Computed values

Within PET-OMat-S (machine-learned potential), Sr2Au3Al4As (P-4m2) is found to have a cell volume per atom of 22 Å³/atom.

ordered Sn0.5Si0.5O2 (Cmmm, #65) was studied in WC, where its cell volume per atom equals 10 Å³/atom.

ordered Hf0.5Ti0.5Nb2 (C2/m, #12) (periodic 2/2 multilayer) was studied in r²SCAN, where its electronic DOS in a window of about ±0.4 eV centered on the Fermi energy equals 1.393 states/eV per atom.

Zn2PtY3 (P4/mmm, #123) was studied in PBEsol, where its calculated band gap equals 0.0 eV.

Ba2CPNI2 (Cm, #8) was studied in LDA, where its calculated band gap equals 2.5 eV.

Ag2SiTeSe2 (Cmc2_1, #36) was studied in LDA, where its electron band mass equals 0.08 mₑ.

Within HSE06, ordered In0.25Al0.5Ga0.25As0.25P0.25Sb0.5 (P1, #1) (periodic 1/1 multilayer) is found to have a cell volume per atom of 26 Å³/atom.

YMg2SiGe (Cmme, #67) (periodic 2/2 multilayer) was studied in PBEsol, where its electronic DOS in a window of about ±0.4 eV centered on the Fermi energy equals 0.417 states/eV per atom.

Within r²SCAN, SnCeO4 (R-3m, #166) (periodic 2/2 multilayer) is found to have a compression modulus of 199 GPa.

In2Al2CuNiCo2 (Pm, #6) (periodic 2/2 multilayer) was studied in PBEsol, where its net magnetic moment μ equals 0.0 μB/atom.

IrCoTa (Pmmm, #47) (periodic 1/1 multilayer) was studied in PET-OMat-S (machine-learned potential), where its ΔEf equals -0.4 eV atom⁻¹.

BiAgPdBaSb (Pma2, #28) (periodic 2/2 multilayer) was studied in PBEsol, where its cell volume per atom equals 26 Å³/atom.

AlAgPd2 (P4/mmm, #123) was studied in PBEsol, where its cell volume per atom equals 15 Å³/atom.

Within PET-OMat-S (machine-learned potential), Mn2Al4GaGe (P-6m2) (1 + 1 superlattice) is found to have a ΔEf of -0.1 eV atom⁻¹.

Within HSE06, HgMgCd4Se4Te2 (Pmn2_1, #31) (periodic 2/2 multilayer) is found to have a calculated band gap of 1.2 eV.

Within vdW-DF-C09, CdSiAsP (P-4, #81) (periodic 2/2 multilayer) is found to have an electron band mass of 0.37 mₑ.

Within sX-LDA, a two-dimensional crystal of Te2As2S (bilayer, 0° twist, Te atop As) is found to have a calculated direct band gap of 1.131 eV.

CdCaO2 (P4/nmm, #129) (periodic 4/4 multilayer) was studied in SevenNet-0 (machine-learned potential), where its cell volume per atom equals 14 Å³/atom.

TaNi3 (Pmmn) was studied in LAK, where its electronic DOS in a window of about ±0.4 eV centered on the Fermi energy equals 0.583 states/eV per atom.

Within HSE12s, BaSrAu2P2 (Pmm2) (2 + 2 superlattice) is found to have a calculated band gap of 0.0 eV.

PtCoRuTa (Pmmm, #47) was studied in HSE06, where its electronic DOS in a window of about ±0.4 eV centered on the Fermi energy equals 0.299 states/eV per atom.

Within r²SCAN, RuNiNb2 (Pmma, #51) (periodic 4/4 multilayer) is found to have a calculated band gap of 0.0 eV.

Lu2H2ClI3 (P3m1, #156) was studied in optB88-vdW (remark: doubtful), where its electron band mass equals 0.80 mₑ.

Within HSE06, Pd3Cd (P63/mmc) is found to have a cell volume per atom of 16 Å³/atom.